Computed values

1. TiIrPdCu(110) surface in F4̄3m, 8.5 Å thin film: HSE12s (remark: doubtful: it includes the strain energy of another functional's geometry) surface energy 2.1 J/m2
2. ScTeI, sheet: LDA electron affinity 4.7 eV
3. CaMn2I6 in C2/m: BEEF-vdW net spin moment of the cell 30 μB, largest spin moment on one atom 4.397 μB
4. MoIr4Cu3Al4 in C2, (100) surface, 8.1 Å film: HSE06 work function 4.7 eV